Calculated properties

compound; space group; functional; electronic density of states near the Fermi level (within about 0.4 eV) [states/eV per atom]
V10Sn3Si3; P-62m; DFT (r2SCAN); 0.737